Compound	System	Theory	Remark	log₁₀ of the upper-bound high-pressure-limit rate coefficient in s⁻¹ at 200 °C	log₁₀ of the upper-bound high-pressure-limit rate coefficient in s⁻¹ at 300 °C	log₁₀ of the upper-bound high-pressure-limit rate coefficient in s⁻¹ at 400 °C
gas-phase reaction VHCl3 → VCl3 + H	-	a collision-limit estimate on r2SCAN-D4//PBE0-D3(BJ)	not checked against measurements	-5.4	-1.6	1.0
gas-phase reaction GeMe3(NMe2) → GeMe3 + NMe2	-	a collision-limit estimate on ωB97M(2)//PBE0-D3(BJ)	not checked against measurements	-16.3	-10.1	-5.7
the gas-phase reaction InH2(NMe2) → InH(NMe2) + H	-	a collision-limit estimate on ωB97M(2)//PBE0-D3(BJ)	not checked against measurements	-16.4	-10.6	-6.5
gas-phase reaction TiCl3(OAc) → TiCl3 + OAc	-	a collision-limit estimate on PBE0-D3(BJ)	not checked against measurements	-21.7	-14.6	-9.6
the gas-phase reaction LaCp2(OiPr) → LaCp2 + OiPr	-	a collision-limit estimate on CCSD(T)//PBE0-D3(BJ)	not checked against measurements; a large T1 diagnostic	-36.0	-26.6	-19.9
gas-phase reaction Zr(tBu)Cl3 → ZrCl3 + tBu	-	a collision-limit estimate on PBE0-D3(BJ)	not checked against measurements	-7.4	-2.7	0.6
gas-phase reaction [Au(iPr-fmd)]2 → 2 Au(iPr-fmd)	iPr-fmd: N,N'-diisopropylformamidinato	a collision-limit estimate on ωB97M(2)//PBE0-D3(BJ)	not checked against measurements	-38.0	-27.4	-20.0
gas-phase reaction ZrCl4(SMe2) → ZrCl4 + Me2S	-	a collision-limit estimate on ωB97M(2)//PBE0-D3(BJ)	not checked against measurements	9.4	10.9	11.9
gas-phase reaction AuCl(CO) → AuCl + CO	-	a collision-limit estimate on CCSD(T)//PBE0-D3(BJ)	not checked against measurements	-5.5	-1.5	1.4
gas-phase reaction BHI2 → BI2 + H	-	a collision-limit estimate on PBE0-D3(BJ)	not checked against measurements	-28.1	-20.3	-14.7
gas-phase reaction PbH3 → PbH2 + H	-	a collision-limit estimate on r2SCAN-D4//PBE0-D3(BJ)	not checked against measurements	0.0	2.8	4.8
gas-phase reaction InH3(NMe3) → InH3 + NMe3	-	a collision-limit estimate on ωB97M(2)//PBE0-D3(BJ)	not checked against measurements	6.8	8.6	9.8
gas-phase reaction AlH3 → AlH2 + H	-	a collision-limit estimate on ωB97M(2)//PBE0-D3(BJ)	not checked against measurements	-22.3	-15.5	-10.7
gas-phase reaction SiEt(OMe)3 → SiEt(OMe)2 + OMe	-	a collision-limit estimate on r2SCAN-D4//PBE0-D3(BJ)	not checked against measurements	-32.8	-23.7	-17.2
the gas-phase reaction WBr6 → WBr5 + Br	-	a collision-limit estimate on r2SCAN-D4//PBE0-D3(BJ)	not checked against measurements; spin-orbit coupling is treated only roughly	-0.1	3.0	5.1
gas-phase reaction TaF4(SH) → TaF4 + SH	-	a collision-limit estimate on ωB97M(2)//PBE0-D3(BJ)	not checked against measurements	-18.8	-12.4	-8.0
gas-phase reaction GaH2I → GaHI + H	-	a collision-limit estimate on CCSD(T)//PBE0-D3(BJ)	not checked against measurements	-19.1	-12.8	-8.4
gas-phase reaction BiCl2(OSiMe3) → BiCl2 + OSiMe3	-	a collision-limit estimate on CCSD(T)//PBE0-D3(BJ)	not checked against measurements	-17.2	-10.7	-6.2
gas-phase reaction Ge(NEt2)4 → Ge(NEt2)3 + NEt2	-	a collision-limit estimate on ωB97M(2)//PBE0-D3(BJ)	not checked against measurements	-12.8	-6.8	-2.6
gas-phase reaction In(iPr-fmd)3 → In(iPr-fmd)2 + iPr-fmd	iPr-fmd: N,N'-diisopropylformamidinato	a collision-limit estimate on r2SCAN-D4//PBE0-D3(BJ)	not checked against measurements	-12.1	-5.9	-1.6
gas-phase reaction Zr(SiH3)Cl3 → ZrCl3 + SiH3	-	a collision-limit estimate on PBE0-D3(BJ)	not checked against measurements	-7.0	-2.6	0.4
gas-phase reaction GaMe2(SiH3) → GaMe2 + SiH3	-	a collision-limit estimate on r2SCAN-D4//PBE0-D3(BJ)	not checked against measurements	-12.3	-7.1	-3.5
gas-phase reaction [InCl2(OtBu)]2 → 2 InCl2(OtBu)	-	a collision-limit estimate on ωB97M-V//PBE0-D3(BJ)	not checked against measurements	-8.5	-3.4	0.2
gas-phase reaction BaH2 → BaH + H	-	a collision-limit estimate on PBE0-D3(BJ)	not checked against measurements	-10.0	-5.6	-2.5
gas-phase reaction AlF3 → AlF2 + F	-	a collision-limit estimate on CCSD(T)//PBE0-D3(BJ)	not checked against measurements	-53.8	-41.4	-32.6
the gas-phase reaction MgCl(SMe) → MgCl + SMe	-	a collision-limit estimate on ωB97M(2)//PBE0-D3(BJ)	not checked against measurements	-15.5	-9.8	-5.8
gas-phase reaction BH3(SMe2) → BH3 + Me2S	-	a collision-limit estimate on CCSD(T)//PBE0-D3(BJ)	not checked against measurements	6.2	8.1	9.4
gas-phase reaction ZrCl3(OEt) → ZrCl2(OEt) + Cl	-	a collision-limit estimate on CCSD(T)//PBE0-D3(BJ)	not checked against measurements	-35.3	-26.1	-19.6
the gas-phase reaction TaMeF4 → TaF4 + Me	-	a collision-limit estimate on r2SCAN-D4//PBE0-D3(BJ)	not checked against measurements	-12.6	-7.2	-3.4
gas-phase reaction ZrCl4(OH2) → ZrCl4 + H2O	-	a collision-limit estimate on ωB97M-V//PBE0-D3(BJ)	not checked against measurements	9.3	10.4	11.2
gas-phase reaction Ti(NMe2)3(SMe) → Ti(NMe2)3 + SMe	-	a collision-limit estimate on PBE0-D3(BJ)	not checked against measurements	-16.9	-10.7	-6.4
gas-phase reaction ZnHBr → ZnH + Br	-	a collision-limit estimate on ωB97M-V//PBE0-D3(BJ)	not checked against measurements	-27.0	-19.5	-14.3